{"formula": "Mg11GeSe8S4", "sg": "R-3m", "xc": "r2SCAN", "calculated band gap Eg [eV]": 2.37}
{"formula": "BiSe2", "sg": "C2/m", "xc": "vdW-DF3-opt2", "V/N [Å³/atom]": 27.5}
{"formula": "α-strontium metatantalate", "xc": "r2SCAN", "modulus of elasticity in shear [GPa]": 82, "modulus of elasticity [GPa]": 205}
{"formula": "AgBi3", "sg": "Imm2", "case": "(010) face", "xc": "RPBE", "E_ads of COOH (RPBE) [eV]": 0.29, "E_ads of HCOO (RPBE) [eV]": -0.11, "difference in adsorption energies ΔΔE_ads(COOH − HCOO) at the RPBE level [eV]": 0.40}